[DFT-r2SCAN] melt-quenched amorphous InGaZnO4 (quench rate 270 K/ps), In atom (bonded to 5 O; to 6 O without the defect; 2.50 Å from the defect) at an O vacancy (charge +2; the missing O was bonded to 3 In; nearest metals In at 2.3 Å, In at 2.5 Å, In at 2.7 Å, In at 3.2 Å and Ga at 3.5 Å) (remark: such values missed their lab check, which had only other elements; a learned potential made the glass): ¹¹⁵In quadrupole coupling C_Q (eQV_zz/h) = -253 MHz, quadrupolar asymmetry parameter η_Q = 0.32